hexagonal MoZr2HfN4 (P-6m2, no. 187) by PBEsol => mean atomic volume 11.1 Å^3/atom